When gaseous RhH(CO) (name: carbonylhydridorhodium) is calculated with ωB97M-V//ωB97X-D3(BJ) (remark: not checked against measurements), the ionisation energy (vertical) is 8.14 eV, the adiabatic ionisation potential (AIP) is 7.98 eV, the vertical first electron affinity is 0.40 eV, the EA (adiabatic) is 1.27 eV and the anion vertical electron detachment energy (VEDE) is 2.17 eV.

When gaseous SiMe3(OH) (name: hydroxytrimethylsilane) is calculated with B2GP-PLYP-D3(BJ)//ωB97X-D3(BJ) (remark: not checked against measurements), the ionisation energy (vertical) is 10.23 eV and the adiabatic ionisation potential (AIP) is 9.32 eV.

We ran ωB97M-V//ωB97X-D3(BJ) on gaseous BCl(OMe) (name: chloro(methoxo)boron) (remark: not checked against measurements) and found that its ionisation energy (vertical) is 8.21 eV, its adiabatic ionisation potential (AIP) is 6.44 eV, its vertical first electron affinity is 0.47 eV, its EA (adiabatic) is 1.01 eV and its anion vertical electron detachment energy (VEDE) is 1.67 eV.

We ran ωB97M-V//ωB97X-D3(BJ) on gaseous TaCl4I (name: tetrachloroiodotantalum) (remark: not checked against measurements) and found that its ionisation energy (vertical) is 9.84 eV, its adiabatic ionisation potential (AIP) is 9.13 eV and its EA (adiabatic) is 2.92 eV.

We ran B2GP-PLYP-D3(BJ)//ωB97X-D3(BJ) on gaseous NbOF3 (name: trifluorooxoniobium) (remark: not checked against measurements) and found that its ionisation energy (vertical) is 13.43 eV, its adiabatic ionisation potential (AIP) is 12.41 eV, its vertical first electron affinity is -0.12 eV, its EA (adiabatic) is 1.03 eV and its anion vertical electron detachment energy (VEDE) is 1.95 eV.

When gaseous SiH2Br (name: bromosilyl radical) is calculated with CCSD(T)//ωB97X-D3(BJ) (remark: not checked against measurements), the ionisation energy (vertical) is 8.66 eV, the vertical first electron affinity is 1.27 eV, the EA (adiabatic) is 2.01 eV and the anion vertical electron detachment energy (VEDE) is 2.66 eV.

We ran B2GP-PLYP-D3(BJ)//ωB97X-D3(BJ) on gaseous C2F5CH=CH2 (name: 3,3,4,4,4-pentafluoro-1-butene) and found that its ionisation energy (vertical) is 11.31 eV and its adiabatic ionisation potential (AIP) is 10.92 eV.

When gaseous Ru(CO)4(NH3) (name: amminetetracarbonylruthenium) is calculated with PBE0-D3(BJ)//ωB97X-D3(BJ) (remark: not checked against measurements), the ionisation energy (vertical) is 7.81 eV, the adiabatic ionisation potential (AIP) is 6.84 eV, the vertical first electron affinity is 0.56 eV, the adiabatic EA (anion relaxes to weakly associated fragments) is 1.22 eV and the vertical photodetachment energy of the anion (loosely associated fragments) is 2.65 eV.

When gaseous YCl3(NCMe) (name: (acetonitrile)trichloroyttrium) is calculated with r2SCAN-D4//ωB97X-D3(BJ) (remark: not checked against measurements), the ionisation energy (vertical) is 9.72 eV, the adiabatic ionisation potential (AIP) is 9.37 eV, the vertical first electron affinity is 0.43 eV, the EA (adiabatic) is 1.50 eV and the anion vertical electron detachment energy (VEDE) is 2.95 eV.

When gaseous Au(NH3) (name: amminegold) is calculated with r2SCAN-D4//ωB97X-D3(BJ) (remark: not checked against measurements), the ionisation energy (vertical) is 7.32 eV, the adiabatic ionisation potential (AIP) is 6.99 eV, the vertical first electron affinity is 0.75 eV, the adiabatic EA (anion relaxes to weakly associated fragments) is 1.87 eV and the vertical photodetachment energy of the anion (loosely associated fragments) is 2.50 eV.

We ran ωB97M-V//ωB97X-D3(BJ) on gaseous AsH2Br (name: bromoarsine) and found that its ionisation energy (vertical) is 9.94 eV.

When gaseous InF(OH) (name: fluoro(hydroxo)indium) is calculated with PBE0-D3(BJ)//ωB97X-D3(BJ) (remark: not checked against measurements), the ionisation energy (vertical) is 9.35 eV, the adiabatic ionisation potential (AIP) is 8.35 eV, the vertical first electron affinity is 2.21 eV, the EA (adiabatic) is 2.68 eV and the anion vertical electron detachment energy (VEDE) is 3.03 eV.